When P substituting for Cu at the Σ5 (310)[001] symmetric tilt grain boundary in θ-CuAl2 (one solute atom per 0.91 nm²) is calculated with DFT (PBEsol) (remark: not checked against measurements; the solute relaxes over 1 Å off that site), the solute segregation energy to the energetically preferred site from a substitutional site in bulk CuAl2 (negative if bound) is -0.33 eV.
When a surface Ga atom (bonded to 3 O, and to S of the adsorbate; level with the adsorbate-free surface's top heavy atom; one of 2 alike) beside reacted EtSH (split into C2H5S (on Ga) and H (on O)) on bare β-Ga2O3(010) (coverage 0.73 per nm²) is calculated with r²SCAN on r²SCAN+rVV10 geometries (remark: the surface is metastable, as it has a lower form; other products may be lower), the Bader effective charge of gallium in the ground state is 1.75 e and the q_Bader(Ga) with the core hole (hole charge included) is 2.07 e.
When the reaction In-O + HF → In-F + H-O of one molecule with one In-O bond in amorphous In2O3 (at one 2.14 Å bond picked as typical, with the attacked In bonded to 6 O, and the leaving O to 3 In at angles of 100° and 118° to the bond) is calculated with PBE0-D3(BJ) on r²SCAN+rVV10 geometries (remark: a learned potential made the glass; the molecule falls apart with no barrier; the attacked bond doesn't fully break), the computed Eg (supercell, Γ, product state) is 2.73 eV.
We ran scalar-relativistic MP2 on the isolated neutral H–Ag diatomic system (lowest electronic state found, relative to the separate atoms) (remark: not checked against measurements) and found that its pair interaction energy at an interatomic distance of 0.6 Å is 56.22 eV, its pair interaction energy at an interatomic distance of 0.7 Å is 30.78 eV, its pair interaction energy at an interatomic distance of 0.8 Å is 16.85 eV, its pair interaction energy at an interatomic distance of 0.9 Å is 8.834 eV, its pair interaction energy at an interatomic distance of 1 Å is 4.062 eV and its pair interaction energy at an interatomic distance of 1.1 Å is 1.191 eV.
We ran ωB97M-V/SMD//B3LYP-D4 with no outer waters and a literature proton hydration energy on [PtCl2(OH)4]2- + Cl- + H+ = [PtCl3(OH)3]2- + H2O (aqueous) (remark: not checked against measurements, and ωB97M-V/SMD's mean absolute error on binding constants is 8.1 log units) and found that its log K value for the reaction at 25 °C is 12.5 and its ΔrG° at 25 °C is -71.2 kJ mol⁻¹.
When the HfF3 + F⁺ + 2e⁻ channel in the electron ionization of gas-phase HfF4 is calculated with PBE0-D3(BJ)//ωB97X-D3(BJ) (remark: not checked against measurements), the thermochemical threshold Eth(0 K) is 24.19 eV.
We ran ωB97M-V/C-PCM//B3LYP-D4 on the aqueous reaction HF + SiH(OH)(GeH3)2 → SiF(OH)(GeH3)2 + H2 (undissociated molecules at 1 mol/L in pure water, no explicit solvent) (remark: checked against only a few measurements) and found that its Gibbs free energy of reaction at 25 °C is -113.0 kJ mol⁻¹.
When the reaction CF3COOH → O2CCF3* + H* on bare Cu(111) (0.88 nm² cell) is calculated with r²SCAN+rVV10, the Bader charge of the reacting H atom at the transition state is 0.08 e.
We ran harmonic transition-state theory on r²SCAN+rVV10//rev-vdW-DF2 on the reaction CH2CH* → C2H2* + H* on Si-terminated IrSi(011) (axes b < a < c) (remark: the same calculation in rev-vdW-DF2 missed its lab check on barriers) and found that its log10(kf/s⁻¹) at 200 °C is 3.5, its log10(kf/s⁻¹) at 300 °C is 5.2, its log10(kf/s⁻¹) at 400 °C is 6.4 and its log10 of the reverse rate constant in s⁻¹ at 300 °C, per site at unit coverages is 5.1.
When RhCl(CO)2 + SiH2I2 → RhI(CO)2 + SiH2ClI (gas-phase ligand exchange) is calculated with r²SCAN-D4//ωB97X-D3(BJ) (remark: not checked against measurements; the saddle lies below the separated products), the enthalpy of activation at 298 K (singlet pathway, from separated reactants) is -60.1 kJ mol⁻¹.
We ran DFT (LDA) on polar orthorhombic (Pca21) ZrO2 with Sc on 6.25% of the cation sites and compensating vacancies on 1.56% of the O sites ((001) film at -1% biaxial strain, one quasi-random Zr30Sc2O63 cell, single domain, axis 1 the long one and 3 along the polarization as counted from fluorite) (remark: not checked against measurements) and found that its elastic constant C44 is 80 GPa, its elastic constant C55 is 89 GPa and its elastic constant C66 is 126 GPa.
We ran PBEsol ΔSCF on r²SCAN+rVV10 geometries on a surface O atom (bonded to H and Ga, and to Sn of the adsorbate; 0.8 Å below the adsorbate-free surface's top heavy atom) beside reacted Sn(NMe2)4 (turned into C8H25N4Sn (with H from the slab, on Ga and O)) on non-crystalline InGaZnO4 carrying 6.9 OH per nm² of surface (coverage 0.86 per nm²) (remark: its lab check passed, but had no case like this; one small patch, and a learned potential made the glass; the surface is metastable, as it has a lower form; other products may be lower) and found that its O 1s binding energy (referenced to the vacuum level of the adsorbate-free surface, calibrated to one measured line) is 536.87 eV and its binding energy offset of the oxygen 1s photoemission peak from the substrate's own peak is 2.23 eV.
We ran r²SCAN ΔSCF on r²SCAN+rVV10 geometries on an N atom (in C6H15NSi; bonded to 2 C and Si, and to Ta of the surface) of reacted SiH3(NiPr2) (split into C6H16NSi (on N and Ta) and H (on Ta)) on clean cubic TaN(100) in a distorted geometry (coverage 0.65 per nm²) (remark: not checked against measurements; the thin slab distorts; the surface is metastable, as it has a lower form; the slab is probably too thin, so it may be 0.4 eV off; other products may be lower) and found that its chemical shift of the nitrogen 1s binding energy relative to nitrogen bound to 2 C and Si in SiH3(NiPr2) vapour, after adding the work function that the surface has before adsorption is -1.25 eV, its initial-state part of the N 1s shift (relative to N bonded to 2 C and Si in gaseous SiH3(NiPr2), after adding the adsorbate-free surface's work function) is 1.10 eV and its final-state (screening) part of the N 1s shift (relative to N bonded to 2 C and Si in gaseous SiH3(NiPr2), after adding the adsorbate-free surface's work function) is -2.35 eV.
When the gas-phase dissociative ionization e⁻ + WClBr → WBr⁺ + Cl + 2 e⁻ is calculated with r²SCAN-D4//ωB97X-D3(BJ) (remark: not checked against measurements; a ground state's spin is unsure), the thermochemical threshold Eth(0 K) is 12.40 eV.
When antipolar orthorhombic (Pbca) Hf0.5Zr0.5O2 with Gd on 12.5% of the cation sites and compensating vacancies on 3.12% of the O sites (stress-free, one quasi-random Hf14Zr14Gd4O62 cell) is calculated with DFT (PBEsol) (remark: not checked against measurements), the min(apc, bpc, cpc) is 5.065 Å, the middle pseudocubic lattice parameter is 5.127 Å and the largest of the three pseudocubic cell lengths is 5.259 Å.
We ran CCSD(T)//ωB97X-D3(BJ) on the gas-phase dissociative ionization e⁻ + ZnMe(OEt) → Zn(OEt)⁺ + CH3 + 2 e⁻ (remark: not checked against measurements) and found that its thermochemical threshold Eth(0 K) is 11.39 eV.